GeNi$_{2}$Ru (space group Fm-3m, cubic), with the lattice vectors of RuNi$_{2}$Sn; PW91; magnetic moment 0.23 Bohr magnetons per atom
FeNaNb$_{2}$O$_{6}$ (space group P4/mmm, tetragonal), 5 GPa; GGA-PBE; magnetic moment 0.32 Bohr magnetons per atom
Li3IrMn2O6 (space group C2/m); r²SCAN; magnetic moment 0.67 Bohr magnetons per atom
CoCu$_{3}$ (space group Cmmm, orthorhombic), with the lattice vectors of Fe$_{3}$Co; GGA-PBE; magnetic moment 0.37 Bohr magnetons per atom
NbS$_{2}$Se$_{2}$V (space group P3m1, trigonal); vdW-DF-cx; magnetic moment 0.14 Bohr magnetons per atom
Cl$_{3}$Mo, nanosheet, +3.6% in-plane biaxial strain; GGA-PBE; magnetic moment 0.00 Bohr magnetons per atom
Li$_{2}$Se$_{2}$V (space group Fmm2, orthorhombic), under biaxial strain of -1% in the (001) plane; GGA-PBEsol; magnetic moment 0.60 Bohr magnetons per atom
Nb3MoCo8 (space group P-4m2); GGA-PBE; magnetic moment 0.32 Bohr magnetons per atom
CoH$_{3}$Ru (space group Cmcm, orthorhombic); rSCAN; magnetic moment 0.54 Bohr magnetons per atom
BaCr$_{2}$Ni$_{2}$O$_{8}$ (space group P1, triclinic); r²SCAN; magnetic moment 0.46 Bohr magnetons per atom
AlFeLa$_{2}$O$_{6}$ (space group Fm-3m, cubic); GGA-PBEsol (remark: doubtful: the run may have ended in a false, metastable or unconverged electronic or spin state); magnetic moment 0.50 Bohr magnetons per atom
CoNi$_{3}$ (space group R-3m, rhombohedral), under biaxial strain of +3% in the (0001) plane; r²SCAN; magnetic moment 1.00 Bohr magnetons per atom; vs measured: unstrained CoNi3 (Fm-3m): saturation moment per atom = 0.9 μB (extrapolated to 0 K and infinite field, magnetic induction)